trigonal Ga$_{3}$ZnY$_{2}$ (space group P3m1, #156) / optB88-vdW (remark: doubtful: it includes the strain energy of another functional's geometry) / enthalpy of formation: -0.63 eV atom⁻¹
LuSc2InN4 (space group I4/mmm) / PBEsol / compression modulus: 195 GPa
tetragonal PbAlFe$_{2}$Mn$_{4}$ (space group I4/mmm, #139) / mBEEF (remark: doubtful) / enthalpy of formation: 0.11 eV atom⁻¹
monoclinic Pb$_{6}$S$_{2}$SeTe$_{3}$ (space group C2/m, #12) / r2SCAN (remark: doubtful) / conduction-band effective mass: 0.16 m_e
orthorhombic AlCuAu (space group Ama2, #40) / PET-MAD-S 1.6 (machine-learned potential) (remark: without LO-TO splitting) / maximum zone-center phonon frequency (no LO-TO splitting): 266 cm^-1
tetragonal Ir$_{2}$CaSiGe (space group I4mm, #107) / vdW-DF-cx / atomic volume: 17.2 Å³ per atom
trigonal MoCl$_{6}$ (space group P$\bar{3}$1m, #162), under an applied pressure of 1 GPa / rVV10 / computed VBM–CBM gap: 0.80 eV
tetragonal CuCdO$_{2}$ (space group I$\bar{4}$2d, #122) / r2SCAN / lowest ω$_{opt}$(Γ) (< 0 if imaginary): -104.9 cm^-1
SrPtGa2Si (space group I4mm) / rMS-RPBEl / N(E) within ~0.2 eV of E$_{F}$: 0.394 states/eV per atom
FeP4 (space group C2221) / LDA / computed smallest direct gap: 1.085 eV; vs lab value: FeP4 (monoclinic, P21/c): band gap 0.32 eV (300 K, thermal gap, twice the resistivity activation energy, resistivity vs temperature)
monoclinic MnCd$_{2}$I$_{5}$Cl (space group Cm, #8), +3% uniaxial deformation along [100] / rVV10 / magnetization M: 0.56 Bohr magnetons per atom
cubic CuNiTe (space group F$\bar{4}$3m, #216), -3% biaxial strain parallel to (001) / PBEsol / lowest ω$_{opt}$(Γ) (< 0 if imaginary): 109.8 cm^-1